Relaxed structures from a DFT study of these cases:
- W on Ga's site with added F near the interface of amorphous HfO2 on amorphous InGaZnO4
- W on Ga's site near the interface of amorphous HfO2 on amorphous InGaZnO4

They can include metastable forms and reference structures, such as a clean host or a free molecule. Learned potentials proposed many of the starting structures, and made any amorphous part.

A periodic cell (Ga20Hf40In20O160Zn20), relaxed in r2SCAN:
260
Lattice="11 0 0 0 11 0 0 0 26.3517" pbc="T T T"
O 7.845 1.004 0.014
O 6.031 8.333 0.165
O 4.494 5.576 0.347
In 1.76 9.293 0.288
O 5.187 0.03 0.407
Ga 0.9 4.417 0.748
O 3.412 8.135 0.738
In 9.415 2.22 0.838
O 10.348 5.605 0.858
Zn 5.219 1.99 0.986
O 0.237 7.948 1.25
O 7.58 9.776 1.547
Zn 6.907 7.487 1.74
In 1.84 1.085 1.794
O 7.129 5.416 1.779
In 4.846 9.522 1.799
In 9.65 9.569 1.902
O 0.714 10.309 1.857
O 1.842 5.556 2.003
Zn 7.258 0.612 2.051
O 0.919 2.987 2.053
In 3.824 6.376 2.119
O 3.647 2.126 2.162
O 6.677 2.452 2.213
Ga 8.982 5.521 2.175
O 8.709 7.428 2.417
O 9.252 0.903 2.615
O 9.23 3.672 2.574
O 3.17 10.474 2.635
Ga 0.642 6.832 2.667
O 5.245 7.751 2.93
Zn 2.882 3.675 3.001
Zn 6.156 4.128 3.033
O 5.773 10.914 3.329
O 4.419 4.791 3.417
Ga 1.68 9.81 3.584
Zn 4.158 0.946 3.711
O 10.358 5.914 3.679
Zn 8.21 2.438 3.835
In 0.002 3.848 3.8
O 1.681 7.896 3.761
O 10.121 9.329 3.952
O 1.211 0.66 4.075
In 10.189 0.345 4.612
O 1.857 3.989 4.626
In 8.979 7.608 4.62
Ga 6.794 10.481 4.759
O 6.78 3.266 4.884
O 7.234 8.773 4.933
O 7.232 6.127 5.005
In 5.614 7.449 5.052
O 8.169 0.687 5.201
O 10.122 2.58 5.158
O 3.703 6.578 5.25
O 2.64 9.703 5.258
O 3.704 1.851 5.374
Ga 2.5 7.905 5.546
In 3.352 4.603 5.829
In 2.075 0.63 6.101
Zn 5.421 2.26 6.113
Ga 6.939 4.678 6.072
O 5.9 0.127 6.244
O 0.111 10.587 6.457
O 9.778 7.517 6.551
O 5.224 4.326 6.828
O 4.796 8.396 6.797
Ga 10.578 3.149 6.879
Ga 7.757 0.882 7.048
Zn 0.166 8.694 7.163
O 10.86 4.858 7.321
O 1.848 7.548 7.273
Ga 4.824 10.116 7.338
O 8.203 4.706 7.382
O 0.986 1.965 7.511
O 6.575 2.123 7.71
O 9.264 2.092 7.747
Ga 9.306 6.206 7.781
O 3.158 10.803 7.789
O 2.772 4.567 7.881
O 8.539 10.506 7.97
Zn 3.702 7.454 8.141
In 10.472 0.437 8.3
Zn 1.217 5.779 8.524
Zn 2.197 2.863 8.736
Ga 4.632 4.402 8.742
O 7.73 7.057 8.654
O 5.755 10.274 8.928
In 7.926 3.335 8.95
O 4.757 6.208 9.026
O 0.543 9.632 8.978
In 7.558 9.044 9.063
Zn 5.628 1.268 9.332
O 4.115 2.632 9.287
O 10.413 6.486 9.292
Ga 2.348 10.079 9.293
O 3.511 8.715 9.838
O 6.268 4.327 9.991
O 7.307 1.787 10.272
In 6.413 6.477 10.303
O 10.208 0.511 10.429
O 2.138 5.934 10.407
O 2.171 0.388 10.513
O 1.456 3.003 10.566
O 9.069 3.944 10.615
O 8.961 9.255 10.694
Ga 9.693 5.736 10.777
Ga 10.811 9.587 10.754
O 6.37 8.574 10.868
Ga 4.914 9.73 10.874
O 5.088 0.547 11.159
Ga 2.863 7.434 11.235
Zn 0.698 1.372 11.275
In 3.503 1.849 11.345
In 8.265 0.397 11.392
O 1.292 8.529 11.395
Zn 6.816 3.24 11.645
Ga 1.752 4.528 11.591
O 8.205 6.431 11.627
O 4.573 6.718 11.894
O 3.559 3.887 11.955
O 10.95 5.129 12.002
In 9.715 3.284 12.518
O 4.046 9.256 12.523
In 8.549 8.456 12.67
O 10.539 9.775 12.674
Ga 4.543 5.133 12.783
O 7.992 2.074 12.877
O 10.952 1.702 13.056
O 6.235 4.42 13.132
O 7.66 10.458 13.113
O 2.814 1.113 13.244
Zn 5.441 8.13 13.248
Ga 0.806 8.4 13.185
O 2.011 6.769 13.348
O 1.4 3.968 13.538
O 10.311 7.346 13.5
Zn 7.725 5.782 13.639
O 7.128 7.594 13.849
Zn 10.394 0.049 13.993
Zn 3.342 10.33 13.985
O 9.37 4.616 14.058
Hf 0.245 5.654 14.139
Hf 1.631 2.2 14.417
Hf 7.423 0.927 14.639
O 4.253 5.498 14.623
O 1.788 8.919 14.702
O 5.701 2.245 15.083
Hf 3.003 7.143 15.175
O 4.681 8.256 15.169
Hf 5.636 4.23 15.387
O 9.045 10.966 15.373
O 0.739 0.375 15.456
O 8.512 2.402 15.712
O 7.3 5.226 15.687
O 3.009 2.693 15.833
O 1.677 5.68 15.791
O 6.117 10.826 15.771
O 0.232 2.837 15.863
O 10.228 6.012 15.943
O 3.375 10.754 15.918
Hf 9.141 4.316 16.206
Hf 4.56 1.24 16.512
Hf 10.084 1.252 16.582
Hf 5.822 8.992 16.681
Hf 1.314 9.766 16.683
O 7.523 8.062 16.899
O 2.418 7.887 17.059
O 10.825 8.279 17.122
O 5.373 4.268 17.326
Hf 0.623 6.426 17.427
Hf 1.792 3.363 17.452
O 10.888 4.314 17.65
O 5.066 7.378 17.816
O 10.516 10.636 17.782
O 5.874 1.456 18.041
O 8.285 4.628 17.985
Hf 6.746 6.106 18.12
Hf 9.05 8.757 18.117
O 9.34 1.992 18.312
O 3.481 2.264 18.255
O 2.322 10.285 18.284
O 2.122 5.155 18.526
O 5.134 9.89 18.465
O 1.035 1.946 18.572
O 8 10.413 18.562
Hf 3.555 8.495 18.959
Hf 5.235 3.204 19.134
O 8.121 7.192 19.175
Hf 9.834 3.791 19.305
O 10.597 6.128 19.299
Hf 9.675 0.419 19.63
O 1.671 7.774 19.642
Hf 6.323 0.229 19.725
Hf 2.559 0.837 19.655
O 5.837 5.304 19.674
O 9.999 8.937 19.954
O 6.856 2.501 20.159
O 4.564 1.248 20.358
Hf 1.398 5.77 20.354
O 8.647 4.787 20.545
O 0.525 0.163 20.583
O 4.277 7.593 20.611
O 2.988 9.909 20.582
O 0.449 4.027 20.696
O 9.688 2.208 20.782
O 4.167 3.818 20.753
O 8.118 0.156 20.923
Hf 9.272 6.699 20.892
Hf 0.805 9.118 21.03
O 2.265 1.994 21.358
O 5.986 9.91 21.433
Hf 4.7 5.712 21.55
Hf 7.558 3.525 21.738
O 0.183 7.018 21.732
Hf 0.383 2.249 21.879
O 7.932 7.837 21.854
O 2.565 5.93 21.966
Hf 4.185 9.205 22.222
Hf 4.128 2.314 22.281
O 6.539 5.2 22.253
Hf 7.902 9.784 22.406
O 2.088 8.676 22.602
O 10.098 9.542 22.584
O 3.997 0.201 22.823
O 6.156 2.399 22.842
O 8.996 5.641 22.859
O 5.076 7.369 23.062
O 4.166 4.272 23.154
O 8.679 2.929 23.323
O 0.593 0.825 23.45
Hf 1.553 6.941 23.443
O 0.383 3.412 23.525
Hf 7.304 6.707 23.549
O 8.523 0.085 24.011
O 7.237 8.734 24.13
O 3.257 2.142 24.283
Hf 9.668 4.462 24.413
Hf 10.402 10.419 24.392
O 6.115 0.274 24.51
O 3.977 9.234 24.529
Hf 7.26 1.994 24.585
O 0.13 6.032 24.623
O 2.98 6.297 24.693
Hf 4.114 0.22 24.845
O 5.967 5.828 24.842
O 0.636 8.634 24.942
Hf 1.167 2.094 24.996
Hf 3.98 4.268 25.108
O 8.557 6.352 25.244
Hf 4.622 7.37 25.264
O 5.559 2.999 25.671
O 8.211 3.604 25.696
Hf 7.235 9.999 25.794
O 10.77 0.851 25.924
Hf 10.201 7.287 25.913
O 9.301 9.242 25.95
O 10.756 3.373 25.966
O 2.245 3.709 26.009
O 2.355 0.367 26.072
Zn 6.739 4.793 26.33
